{"formula": "reduced-density amorphous InGaZnO4 (ρ = 4.75 g cm⁻³)", "case": "In atom (neighbours O at 2.05, 2.10 and 2.18 Å; H at 1.70 Å; nearest metal Zn at 2.99 Å; 1.7 Å from the defect) at an O vacancy holding two H (charge 0; as two H on metals; the missing O was bonded to 2 In and 1 Ga; nearest metals Ga at 1.9 Å, In at 2.3 Å, In at 2.3 Å, In at 3.5 Å and Zn at 4.0 Å)", "xc": "HSE06 on r2SCAN geometries", "remark": "such values missed their lab check, which had only other elements; a learned potential made the glass", "C_Q(¹¹⁵In) [MHz]": -499, "quadrupolar asymmetry": 0.09}